We ran SevenNet-0 (machine-learned potential) on F replacing O (site 1 of 8) in ordered ZnIn0.5Al1.5O4 in #1 (substitution level 1/16) and found that its substitutional energy is 0.08 eV.

When the (10-10) surface plane of hexagonal rhenium diboride (10.1 Å thin film) is calculated with DFT (PBE), the mean nearest-neighbour distance is 1.922 angstrom, the slab thickness d between the centres of the outermost atoms is 8.106 angstrom and the closest atom–atom distance is 1.724 angstrom.

We ran DFT (PBEsol) on the (010) surface plane of ordered W0.75Mo0.25 in #71 (8.9 Å thin film) and found that its workfunction is 4.85 eV.

When HfZrO4 in I41/a is calculated with HSE06@PBE, the calculated largest gap near EF is 6.298 eV and the calculated occupied-unoccupied gap is 6.298 eV.

When a neutral Li-on-Ag antisite in Li3Ag in Fm-3m (32-atom cell, Ag-rich) is calculated with LAK (remark: doubtful: it includes the strain energy of another functional's geometry), the ΔEf is 0.70 eV.

When Pb replacing Ti (site 1 of 2) in Ti4C3 in #12 (25% Pb-doped, under +3% (10-10) epitaxial strain) is calculated with r2SCAN meta-GGA, the density of states within about 0.4 eV of the Fermi energy is 0.505 states/eV per atom.

We ran DFT (PBEsol) on Sr2PbTiO6 in #87 and found that its ΔHf is -2.48 eV per atom.

We ran SCAN on ordered Cs0.75Rb0.25H in #221 (remark: doubtful: it includes the strain energy of another functional's geometry) and found that its ΔHf is -0.25 eV per atom.